{"formula": "InGaAlAs₃(010) surface", "sg": "No. 44", "case": "10.3 Å film", "xc": "SCAN", "remark": "doubtful: it includes the strain energy of another functional's geometry", "specific surface energy [J m⁻²]": 0.71}
{"formula": "awaruite (FeNi₃)", "case": "(111)-oriented surface, 6.0 Å film", "xc": "PBEsol", "average nearest-neighbour interatomic distance [Å]": 2.436, "geometric slab thickness excluding atomic radii [Å]": 3.983, "shortest interatomic distance d_min [Å]": 2.430}
{"formula": "NbWMo2S8", "sg": "Pmm2", "xc": "optB88-vdW", "DOS within ~0.4 eV of EF [states/eV per atom]": 0.241}
{"formula": "AlN", "sg": "Fm-3m", "case": "In substituting for Al, 1 in 27", "xc": "PBEsol", "remark": "doubtful", "substitution energy E_sub [eV]": 4.99}
{"formula": "L12-ordered NiPd₃", "xc": "PBEsol", "net spin moment [μB per atom]": 0.33}
{"formula": "AgAuNi4Sn4", "sg": "Pm", "xc": "MACE-MPA-0 (machine-learned potential)", "Hill shear modulus [GPa]": 42.02, "aggregate Young's modulus Y (VRH) [GPa]": 111.3}
{"formula": "TaAs₂", "sg": "No. 12", "xc": "PBEsol", "theoretical band gap [eV]": 0.00}
{"formula": "InGaSe₂", "sg": "No. 164", "case": "neutral V_Ga, 32-atom cell", "xc": "r2SCAN+D3(BJ)", "average nearest-neighbor outward relaxation at the defect site [Å]": -0.536, "largest displacement of a host atom [Å]": 1.137}